| compound | space group | method | electron effective mass [m_0] |
|---|---|---|---|
| Ag2TaNbO6 | R3, no. 146 | DFT-PBEsol | 0.67 |